Calculated properties

[r2SCAN] IrYH5 (Immm): Y 4d partial density of states at the Fermi level per eV per Y atom = 0.14, Ir 5d partial density of states at the Fermi level per eV per Ir atom = 0.16, H 1s partial density of states at the Fermi level per eV per H atom = 0.013
[r2SCAN] ScPt (Cmcm): Sc 3d partial density of states at the Fermi level per eV per Sc atom = 0.58, Pt 5d partial density of states at the Fermi level per eV per Pt atom = 0.11
[r2SCAN] Au4Pt2La (I4/mmm): La 5d partial density of states at the Fermi level per eV per La atom = 0.69, La 4f partial density of states at the Fermi level per eV per La atom = 0.076, Pt 5d partial density of states at the Fermi level per eV per Pt atom = 0.33, Au 5d partial density of states at the Fermi level per eV per Au atom = 0.080
[r2SCAN] MgSr (Pm-3m): Sr 4d partial density of states at the Fermi level per eV per Sr atom = 1.04
[r2SCAN] CeAuGe (P63mc): Ce 5d partial density of states at the Fermi level per eV per Ce atom = 0.14, Ce 4f partial density of states at the Fermi level per eV per Ce atom = 0.043, Au 5d partial density of states at the Fermi level per eV per Au atom = 0.007, Ge 4s partial density of states at the Fermi level per eV per Ge atom = 0.002, Ge 4p partial density of states at the Fermi level per eV per Ge atom = 0.028
[r2SCAN] Ga2CuPt2La (Cmmm): La 5d partial density of states at the Fermi level per eV per La atom = 0.84, La 4f partial density of states at the Fermi level per eV per La atom = 0.086, Pt 5d partial density of states at the Fermi level per eV per Pt atom = 0.26, Cu 3d partial density of states at the Fermi level per eV per Cu atom = 0.20, Ga 4s partial density of states at the Fermi level per eV per Ga atom = 0.062, Ga 4p partial density of states at the Fermi level per eV per Ga atom = 0.37
[r2SCAN] Ga2PdIrTi2 (P-6m2): Ti 3d partial density of states at the Fermi level per eV per Ti atom = 1.13, Ir 5d partial density of states at the Fermi level per eV per Ir atom = 0.54, Pd 4d partial density of states at the Fermi level per eV per Pd atom = 0.24, Ga 4s partial density of states at the Fermi level per eV per Ga atom = 0.064, Ga 4p partial density of states at the Fermi level per eV per Ga atom = 0.31
[r2SCAN] In6IrBa (P4/mmm): Ba 5d partial density of states at the Fermi level per eV per Ba atom = 0.40, Ir 5d partial density of states at the Fermi level per eV per Ir atom = 0.36, In 5s partial density of states at the Fermi level per eV per In atom = 0.037, In 5p partial density of states at the Fermi level per eV per In atom = 0.28
[r2SCAN] Ga2ZnMg8 (C2/m): Zn 3d partial density of states at the Fermi level per eV per Zn atom = 0.004, Ga 4s partial density of states at the Fermi level per eV per Ga atom = 0.041, Ga 4p partial density of states at the Fermi level per eV per Ga atom = 0.53
[r2SCAN] IrZr (Cmcm): Zr 4d partial density of states at the Fermi level per eV per Zr atom = 0.71, Ir 5d partial density of states at the Fermi level per eV per Ir atom = 0.28
[r2SCAN+rVV10] U2PaRb3S6 (C2/m): Pa 6d partial density of states at the Fermi level per eV per Pa atom = 0.24, Pa 5f partial density of states at the Fermi level per eV per Pa atom = 2.49, U 6d partial density of states at the Fermi level per eV per U atom = 0.54, U 5f partial density of states at the Fermi level per eV per U atom = 0.39, S 3p partial density of states at the Fermi level per eV per S atom = 0.040
[r2SCAN] SnAu6Mg2 (C2/m): Au 5d partial density of states at the Fermi level per eV per Au atom = 0.062, Sn 5s partial density of states at the Fermi level per eV per Sn atom = 0.083, Sn 5p partial density of states at the Fermi level per eV per Sn atom = 0.45
[r2SCAN] Rh2NiCr (P4/mmm): Cr 3d partial density of states at the Fermi level per eV per Cr atom = 1.09, Ni 3d partial density of states at the Fermi level per eV per Ni atom = 0.76, Rh 4d partial density of states at the Fermi level per eV per Rh atom = 0.83
[r2SCAN] La12AgAl3 (P4/mmm): La 5d partial density of states at the Fermi level per eV per La atom = 1.28, La 4f partial density of states at the Fermi level per eV per La atom = 0.13, Ag 4d partial density of states at the Fermi level per eV per Ag atom = 0.094, Al 3p partial density of states at the Fermi level per eV per Al atom = 0.59
[r2SCAN] Pt5MnSi (P4/mmm): Mn 3d partial density of states at the Fermi level per eV per Mn atom = 0.25, Pt 5d partial density of states at the Fermi level per eV per Pt atom = 0.55, Si 3p partial density of states at the Fermi level per eV per Si atom = 0.23
[r2SCAN] PdY2Ge3 (Fmmm): Y 4d partial density of states at the Fermi level per eV per Y atom = 0.82, Pd 4d partial density of states at the Fermi level per eV per Pd atom = 0.21, Ge 4s partial density of states at the Fermi level per eV per Ge atom = 0.018, Ge 4p partial density of states at the Fermi level per eV per Ge atom = 0.18